{"compound": "transition state of the second step of aqueous silicon–nitrogen bond cleavage by OH⁻ in the silicon nitride model compound Si(NH₂)₂F–NHSiH₃", "system": "4 further explicit waters, etchant at 1 mol/L, associative path; at this point: H transfer", "method": "B3LYP-D4/C-PCM", "Si–N_LG distance (LG: leaving group) [Å]": 1.932, "absolute value of the imaginary frequency [cm^-1]": 996}
{"compound": "elementary step AlH₂Cl* + * → AlH₂* + Cl* on Cu(111)", "method": "RPBE//rev-vdW-DF2", "energy barrier for the surface reaction from the adsorbed initial state [eV]": 0.74, "apparent activation barrier, referenced to the gas-phase reactant [eV]": -0.26}
{"compound": "decomposition of adsorbed Al(acac)Cl₂ to adsorbed AlCl₂ and an adsorbed acetylacetonate ligand on the Al/Ni-terminated (110) surface of NiAl", "system": "acac: acetylacetonate", "method": "harmonic transition-state theory on RPBE//rev-vdW-DF2", "lg(k_rev/s⁻¹) at 300 °C, site-normalised, unit coverages": 7.9, "log10 of the reactive sticking coefficient at 300 °C": -16.3}
{"compound": "a-MoO₃ (4.1 OH/nm², model of Mo native oxide) vs. a-SiO₂ (4.1 OH/nm²)", "system": "initial uptake of tricarbonyl(1,3-cyclohexadiene)ruthenium with no inhibitor, p_precursor = 10 Pa", "method": "transition-state theory on r2SCAN+rVV10 (no better than guessing on published processes)", "remark": "this method missed its lab check on sticking probabilities; first steps on ideal surfaces, not a film's selectivity; one patch of a glass that a learned potential made; the limits are for a further step that takes 1 s or no time; the slab has a lower form; this approach missed its lab check on selectivity; uptake on SiO2 may be too low; uptake on oxidised Mo is rough", "lower limit of log10 of the uptake rate on oxidized Mo over that on SiO₂ at 150 °C": -1.0, "lower limit of log10 of the uptake rate on oxidized Mo over that on SiO₂ at 250 °C": -2.0, "lower limit of log10 of the uptake rate on oxidized Mo over that on SiO₂ at 350 °C": -1.7, "upper end of the estimated range of log10 of the oxidized Mo to SiO₂ uptake rate ratio at 150 °C": 6.8, "upper end of the estimated range of log10 of the oxidized Mo to SiO₂ uptake rate ratio at 250 °C": 8.4, "upper end of the estimated range of log10 of the oxidized Mo to SiO₂ uptake rate ratio at 350 °C": 6.8}
{"compound": "3C-SiC (F-43m) with B on 3.12% of the Si sites (1.5×10²¹ cm⁻³)", "system": "periodic array of neutral dopants, at the undoped r2SCAN lattice, no spin-orbit coupling", "method": "TASK on r2SCAN geometries", "remark": "the same calculation in HSE06 missed its lab check", "theoretical bandgap shift of the undoped host with the same number of holes and a uniform compensating background [eV]": 0.041, "hole optical mass in the jellium-doped pure host at equal carrier density [mₑ]": 0.678, "unscreened ħω_p (undoped host, same hole concentration in jellium) [eV]": 1.75}
{"compound": "alpha-quartz SiO2", "space_group": "P3221", "system": "N on O's site next to interstitial Cu, charge -1, spin 1/2, about C1 symmetry, nucleus: N with 2 Si at 1.64 Å and 1 Cu at 1.90 Å, part of the defect, 1.9 Å from the atom with the most spin", "method": "HSE06", "remark": "this charge is never the stable one", "PAW-sphere p spin population of the atom [electrons]": 0.020}
{"compound": "sinoite (Si₂N₂O)", "system": "hydrogen-aluminum pair (Hᵢ–Al(Si)), charge -1, spin 1/2, about C1 symmetry, nucleus: O with 2 Si at 1.62 Å, 2.39 Å from the atom with the most spin", "method": "PBEsol on HSE06 geometries", "remark": "this charge is never the stable one", "¹⁷O hyperfine coupling (Axx + Ayy + Azz)/3 [MHz]": -21.3, "anisotropic ¹⁷O hyperfine coupling constant b (A∥ = a + 2b) [MHz]": -5.04, "oxygen-17 quadrupole coupling constant (QCC) [MHz]": -5.10, "net spin within the atom's Voronoi cell [electrons]": 0.031}
{"compound": "single Nb atom on freestanding 1H-MoS₂ monolayer with two adjacent S column vacancies (four S atoms missing)", "system": "at its adsorption site", "method": "r2SCAN+rVV10", "net Bader charge of Nb [e]": 0.92, "Hirshfeld magnetic moment of Nb [μB]": 0.02, "total magnetic moment [μB]": 1, "shortest Nb-Mo distance [Å]": 2.52, "shortest Nb-S distance [Å]": 2.58}
{"compound": "acetylacetone (enol) adsorbed on bare wurtzite ZnO(10-10)", "system": "coverage 0.75 × 10¹⁴ cm⁻², molecular state", "method": "ωB97M-V//r2SCAN+rVV10", "remark": "at best metastable, as a reacted form is lower in r2SCAN+rVV10", "Ead (negative values indicate attraction to the surface) [eV]": -1.82}
{"compound": "reaction Ti(CH3CH(CH3)O)2* → Ti(CH3CH(CH3)O)(CH3C(CH3)O)* + H* on Al-terminated γ-TiAl(110)", "method": "harmonic transition-state theory on RPBE//rev-vdW-DF2", "remark": "may include the slab's own magnetism; the barrier may be too low, as DFT didn't follow the whole path", "log10 of the rate constant of the forward reaction in s⁻¹ at 200 °C": 2.4, "log10 of the rate constant of the forward reaction in s⁻¹ at 300 °C": 4.2, "log10 of the rate constant of the forward reaction in s⁻¹ at 400 °C": 5.4, "lg(k_rev/s⁻¹) at 300 °C, site-normalised, unit coverages": 8.8}
{"compound": "a-Hf₂Si₂O₅N₂", "system": "reaction Si-N + HF → Si-F + H-N of one molecule with one Si-N bond, at one 1.68 Å bond picked as typical, with the attacked Si bonded to 3 O and 1 N, and the leaving N to 2 Si and 1 Hf at angles of 117° and 121° to the bond, in the product", "method": "r2SCAN+rVV10", "remark": "a learned potential made the glass; other bonds change too; the molecule splits at another bond first", "net atomic charge on the attacked Si (Bader) [e]": 3.25, "Bader charge on the leaving N atom [e]": -1.74, "atoms-in-molecules (AIM) net charge of the molecule's fluorine [e]": -0.85, "Bader charge on the transferred H atom [e]": 0.42}
{"compound": "bare monoclinic HfO2(-111)", "system": "C atom (bonded to O and 2 C) of intact adsorbed acetylacetone (enol), coverage 0.76 per nm²", "method": "r2SCAN+rVV10", "remark": "at best metastable, as a reacted form is lower", "bond length d(C-O) [Å]": 1.31, "min. C-C bond distance [Å]": 1.39, "longest C-C bond distance [Å]": 1.50, "z − z(top heavy atom of the adsorbate-free surface) [Å]": 1.3}
{"compound": "(110)-oriented silicon terminated with one hydrogen per topmost surface atom", "system": "reaction Si-H* + SiCl4 → Si-SiCl3* + HCl, supercell area of 1.25 nm²", "method": "rev-vdW-DF2//r2SCAN+rVV10", "remark": "r2SCAN+rVV10 missed its lab check on barriers", "activation energy from the adsorbed state [eV]": 2.60, "saddle-point energy relative to the isolated reactants [eV]": 2.29}
{"compound": "the gas-phase ion-pair formation e⁻ + SiMe3(CF3) → SiMe2(CF3)⁺ + CH3⁻ + e⁻", "method": "B2GP-PLYP-D3(BJ)//ωB97X-D3(BJ)", "remark": "not checked against measurements", "thermodynamic energy threshold E_thr at 0 K [eV]": 11.21}
{"compound": "4H-SiC", "system": "tungsten at the carbon position (W(C)), 4H polytype, C(h) site, neutral, W relaxed off-site into an interstitial-vacancy-like configuration, defect concentration 1×10²⁰ cm⁻³", "method": "r2SCAN + T-matrix and Boltzmann transport", "remark": "this method missed its lab check", "average rate of phonon scattering by defects at 2 THz [ns⁻¹]": 5.0, "average rate of phonon scattering by defects at 3 THz [ns⁻¹]": 77, "average rate of phonon scattering by defects at 4 THz [ns⁻¹]": 770, "average rate of phonon scattering by defects at 6 THz [ns⁻¹]": 140, "average rate of phonon scattering by defects at 8 THz [ns⁻¹]": 200, "average rate of phonon scattering by defects at 12 THz [ns⁻¹]": 180}
{"compound": "the reaction Rh(CH2CHCH2)(CO)2(g) + 5/2 HCHO(g) → Rh(s) + CH3CHCH2(g) + 9/2 CO(g) + 2 H2(g)", "method": "CCSD(T) with measured sublimation enthalpies", "enthalpy change of the reaction at 298 K [eV]": -0.10}
{"compound": "gaseous BCl2(NEtMe)", "system": "name: dichloro(ethylmethylamino)borane", "method": "r2SCAN-D4//ωB97X-D3(BJ)", "remark": "not checked against measurements; the ion is at best metastable", "vertical detachment energy (VDE) of the anion [eV]": 0.77}
{"compound": "gaseous CoF4", "system": "name: cobalt tetrafluoride", "method": "CCSD(T)//ωB97X-D3(BJ)", "remark": "not checked against measurements; a large triples correction", "vertical electron affinity [eV]": 5.34, "electron affinity (adiabatic) [eV]": 5.65, "vertical detachment energy (VDE) of the anion [eV]": 6.22}
{"compound": "ZrO₂:Lu (Pca2₁, 6.25% cation-site substitution, 1.56% of O sites vacant for charge balance)", "system": "(001) film, 0% biaxial strain, Zr₃₀Lu₂O₆₃ SQS cell, single domain, axis 1 = long axis, axis 3 ∥ P (fluorite reference)", "method": "r2SCAN+rVV10", "remark": "not checked against measurements", "elastic tensor component C44 [GPa]": 82, "elastic tensor component C55 [GPa]": 79, "elastic tensor component C66 [GPa]": 113}
{"compound": "gaseous CH2OH", "system": "name: hydroxymethyl radical", "method": "ωB97M-V without VV10//ωB97X-D3(BJ)", "dipole moment μ [D]": 1.49}
{"compound": "host O atom near the interface of a-HfO₂ on a-InGaZn₄O₇", "system": "5.4 Å into the amorphous HfO2 from interface 1, total charge +1, reaction: O-H → H on another O, sought towards the channel's middle", "method": "r2SCAN + transition-state theory with a kT/h prefactor", "remark": "one path at one site in one model; not checked against measurements", "base-10 logarithm of the reverse rate constant (s⁻¹) including zero-point energy at 125 °C": 5.2, "base-10 logarithm of the reverse rate constant (s⁻¹) including zero-point energy at 400 °C": 8.6}
{"compound": "β-Si3N4", "space_group": "P63/m", "system": "P on Si's site next to interstitial H, net spin 0 μB at charge +2 and 1 μB at charge +1, in a metastable form at charge +2", "method": "DD-r2SCAN", "remark": "a lower electronic state was found; it has rearranged away from the named sites; one charge is never the lowest (negative U); the pair isn't bound at some charges; one vibration describes it poorly; from an extrapolated curve; such values missed their lab check", "electron–phonon coupling strength (Huang–Rhys factor) in charge state +1, from the geometry of charge state +2": 38}
{"compound": "gas-phase dissociative electron attachment e⁻ + TaCl(NMe2) → Ta(NMe2) + Cl⁻", "method": "B2GP-PLYP-D3(BJ)//ωB97X-D3(BJ)", "remark": "not checked against measurements; a ground state's spin is unsure; spin-contaminated", "thermodynamic energy threshold E_thr at 0 K [eV]": 1.54}
{"compound": "reaction of the HF₂⁻ anion with Si(OH)₃–OSiH₃ (model compound for SiO₂) that cleaves the Si–O linkage in water", "system": "1 further explicit water, etchant at 1 mol/L, associative path", "method": "DLPNO-CCSD(T)/CBS//B3LYP-D4 plus ωB97M-V/SMD solvation", "remark": "this method missed its lab check; the change with temperature is unreliable; with so few waters the separated reactants lie too high, so the etchant seems too reactive", "log10 of the pseudo-first-order Eyring rate constant per bond in s⁻¹ at 80 °C and 1 mol/L etchant": 5.3}